DFT results

r²SCAN+U+rVV10 gives MnPtCl6 (C2) an electron affinity of the monolayer of 5.35 eV, a single-layer total magnetization of 5 μB per formula unit, a monolayer thickness excluding van der Waals radii of 2.72 angstrom, a bulk interlayer spacing of 5.74 angstrom and a shortest distance between atoms in adjacent layers of 3.56 angstrom. hybrid DFT (HSE06) gives the (001) surface of NaFe(SO4)F·2H2O (P21/m) (ending in O over O and 2 H, from the bulk band edges) a valence band maximum below the vacuum level of 5.90 eV. hybrid DFT (HSE06) gives a H interstitial defect in zircon-type hafnium orthosilicate a μ_spin(q = +1) of 0 Bohr magnetons and a μ_spin(q = -1) of 0 Bohr magnetons. r²SCAN+rVV10 gives the (101) face of ordered GeSe0.5S0.5 (P2_1/m) (outermost layer Ge, subsurface Ge) a depth of empty surface states below the conduction band minimum of 0.12 eV and a half the trace of the surface stress tensor (tensile positive) of 0.6 N/m.